Calculations on a surface Hf atom (bonded to 6 O, and to O of the adsorbate; 3.0 Å below the adsorbate-free surface's top heavy atom) beside intact adsorbed SO2 on amorphous HfO$_2$ bearing 6.7 OH groups per square nanometer (adsorbed at an areal density of 0.84/nm²) with r2SCAN on r2SCAN+rVV10 geometries (remark: one small patch, and a learned potential made the glass) yield a Bader charge of Hf (ground state) of 2.64 e and a Bader charge of Hf (with the core hole, counting its charge) of 2.77 e.